DFT results

According to r²SCAN, C4 Mo1 Ti4 W1 (space group Pm) (+1.5% biaxial (001) strain at constant perpendicular cell length) has an average nearest-neighbor distance ⟨dNN⟩ of 2.125 angstrom, a shortest Ti–neighbor distance in the first coordination shell of 2.107 angstrom and a longest Ti–X distance (X = first-shell neighbor) of 2.211 angstrom.
At the r²SCAN level, ordered Sc0.5Ga0.5N (space group Pmn21) (using the ScInN2 cell parameters) shows an average nearest-neighbor distance ⟨dNN⟩ of 2.083 angstrom and a mean Ga-site bond distance (CN = 4) of 2.088 angstrom.
At the r²SCAN level, Rh2 Ru1 Ta1 (space group P4/mmm) (using the TaRh2Ni cell parameters) shows an average nearest-neighbor distance ⟨dNN⟩ of 2.667 angstrom and a mean Ru-site bond distance (CN = 12) of 2.686 angstrom.
At the r²SCAN level, In1 Lu1 Mg2 Y2 (space group P-3m1) (+1.5% biaxial (0001) strain at constant perpendicular cell length) shows an average nearest-neighbor distance ⟨dNN⟩ of 3.175 angstrom, a shortest Mg–neighbor distance in the first coordination shell of 3.139 angstrom and a longest Mg–X distance (X = first-shell neighbor) of 3.827 angstrom.